Calculated properties

## CuSnBiSe3 (P21/m), (001) surface, 8.8 Å film
BEEF-vdW results
computed lowest direct bandgap: 0.976 eV

## Pb₇S₂Te₅ (P1̄), Ga-for-Pb substitution (GaPb) (next to 3 S and 3 Te), site fraction 1/14
r²SCAN results
remark: doubtful: the cells may differ in a second way, such as a distortion that only some of them made, so their differences needn't come from the stated change
ΔE_sub: 1.13 eV

## KHS (R3m), (112̄0) face, 4.9 Å thick film
HSE results
ionization potential: 5.70 eV

## Pd₆Al₅ (Immm)
v2-sregTM results
mean density of states in a window of roughly ±0.4 eV centred on E_F: 0.370 states/eV per atom